Simulation summary

- Ra2SiO4 [P-3m1, no. 164]: r2SCAN meta-GGA net magnetic moment μ 0.00 Bohr magnetons per atom